Computed values

compound & symmetry & case & theory & remark & result \\
\hline
stishovite (silica) & - & neutral point defect V$_{Si}$, supercell of 24 atoms & PBE & - & average outward relaxation of the first-neighbor shell around the defect 0.117 Å; maximum change in position of a host atom 0.147 Å \\
Fe2Ni2AuCu & Pm & neutral Au vacancy, 36-atom cell & PBE & - & average outward relaxation of the first-neighbor shell around the defect -0.068 Å; maximum change in position of a host atom 0.134 Å \\
Ge$_2$MoSi$_4$W$_2$ & Imm2 & neutral point defect V$_{Si}$ (next to 4 Ge, 1 Mo, 1 Si and 4 W), supercell of 27 atoms & PBE & - & average outward relaxation of the first-neighbor shell around the defect -0.016 Å; maximum change in position of a host atom 0.172 Å \\
NiRu & R-3m & neutral point defect V$_{Ru}$, supercell of 32 atoms & r2SCAN & - & average outward relaxation of the first-neighbor shell around the defect -0.044 Å; maximum change in position of a host atom 0.072 Å \\
Li$_7$O$_6$Sb & R3 & neutral point defect V$_{Li}$ (site 3 of 3), supercell of 28 atoms & PBEsol & - & average outward relaxation of the first-neighbor shell around the defect 0.139 Å; maximum change in position of a host atom 0.344 Å \\
ordered In$_{0.75}$Al$_{0.25}$N & R3m & neutral point defect V$_{N}$ (site 3 of 4), supercell of 32 atoms & PBE & doubtful: the result may have an error that comes from the set-up or the analysis & average outward relaxation of the first-neighbor shell around the defect 0.153 Å \\
C15 HfV2 & Fd-3m & neutral V-on-Hf antisite, 24-atom cell & r2SCAN & - & average outward relaxation of the first-neighbor shell around the defect -0.076 Å; maximum change in position of a host atom 0.100 Å \\
ordered Ge$_{0.875}$Sn$_{0.125}$ & P3m1 & neutral point defect V$_{Ge}$ (site 3 of 7), supercell of 32 atoms & PBEsol & - & average outward relaxation of the first-neighbor shell around the defect -0.530 Å; maximum change in position of a host atom 1.936 Å \\
Li2TaNbO6 & R-3 & neutral Nb vacancy, 40-atom cell & PBEsol & - & average outward relaxation of the first-neighbor shell around the defect 0.059 Å; maximum change in position of a host atom 0.187 Å \\
AlAs$_3$Ga$_2$ & P3m1 & neutral point defect Ga$_{As}$ (next to 1 Al and 3 Ga), +3% biaxial strain in the (0001) plane (cubic {111}), 24-atom supercell & PBEsol & - & average outward relaxation of the first-neighbor shell around the defect 0.013 Å; maximum change in position of a host atom 0.070 Å \\
ordered Ga$_{0.75}$Al$_{0.25}$As & P1 & neutral point defect As$_{Ga}$ (site 1 of 3), supercell of 32 atoms & PBE & - & average outward relaxation of the first-neighbor shell around the defect 0.118 Å; maximum change in position of a host atom 0.149 Å \\
SnSi3 & R-3m & neutral Si vacancy (next to 4 Si), 32-atom cell & r2SCAN & - & average outward relaxation of the first-neighbor shell around the defect -0.021 Å; maximum change in position of a host atom 0.305 Å \\